Nd4Cu2O7 (C2/m) by r²SCAN => density 7.04 g/cm³, energy above competing phases 38 meV/atom
monoclinic NiFeSb4 (P2/m, no. 10) by r²SCAN => density 8.00 g/cm³, energy above competing phases 41 meV/atom, cohesive energy 3.31 eV/atom, states at Fermi level 0.24 per eV per atom [experimental value: Fe0.5Ni0.5Sb2 (alloy, loellingite, Pnnm): density = 8.12 g/cm³]
monoclinic ordered Ba0.5Ca0.5Sb2 (Pm, no. 6) by r²SCAN+rVV10 => density 5.72 g/cm³, energy above competing phases 20 meV/atom, cohesive energy 3.41 eV/atom, states at Fermi level 0.05 per eV per atom
CrVO4-type TlPO4 by r²SCAN+rVV10 => density 6.44 g/cm³, energy above competing phases -32 meV/atom, cohesive energy 4.67 eV/atom
rhombohedral InNi2SbO6 (R3, no. 146) by r²SCAN+U => density 6.73 g/cm³, energy above competing phases 3 meV/atom
tetragonal CuZr4P (P4/mcc, no. 124) by r²SCAN => density 6.75 g/cm³, energy above competing phases 65 meV/atom, cohesive energy 5.63 eV/atom, states at Fermi level 0.81 per eV per atom
monoclinic Ni2NaO4 (P2/m, no. 10) by r²SCAN+U => density 4.46 g/cm³
Zr3CBi (Cmcm) by r²SCAN => density 8.42 g/cm³, energy above competing phases -42 meV/atom, cohesive energy 6.11 eV/atom, states at Fermi level 0.45 per eV per atom
hexagonal Al3Zr3C5 (P63/mmc, no. 194) by r²SCAN => density 5.14 g/cm³, energy above competing phases -3 meV/atom, cohesive energy 6.68 eV/atom, states at Fermi level 0.08 per eV per atom [experimental value: density = 5.02 g/cm³ (ceramic)]
orthorhombic VBiCa2O6 (Cmc21, no. 36) by r²SCAN+rVV10 => density 5.02 g/cm³, energy above competing phases -41 meV/atom, cohesive energy 5.65 eV/atom
rhombohedral HfBa4O6 (R-3c, no. 167) by r²SCAN => density 6.80 g/cm³, energy above competing phases 58 meV/atom, cohesive energy 5.99 eV/atom
AlSiSe (R-3m) by r²SCAN+rVV10 => density 3.17 g/cm³, energy above competing phases -18 meV/atom, cohesive energy 4.33 eV/atom
Mn5Co3 (P4/mmm) by r²SCAN => density 7.65 g/cm³, energy above competing phases 27 meV/atom, cohesive energy 3.98 eV/atom, states at Fermi level 0.55 per eV per atom
rock-salt LaSe by r²SCAN+rVV10 => density 6.44 g/cm³, energy above competing phases -128 meV/atom, cohesive energy 5.74 eV/atom, states at Fermi level 0.62 per eV per atom [experimental value: cohesive energy = 1062 kJ/mol (extrapolated to 0 K from high temperature, Knudsen effusion mass spectrometry)]
Mn2CoB2 (P4/mbm) by r²SCAN => density 6.97 g/cm³, energy above competing phases 9 meV/atom, cohesive energy 5.12 eV/atom, states at Fermi level 0.34 per eV per atom
monoclinic V3WO20As4 (P2, no. 3) by r²SCAN+rVV10 => density 4.94 g/cm³, energy above competing phases 15 meV/atom, cohesive energy 5.19 eV/atom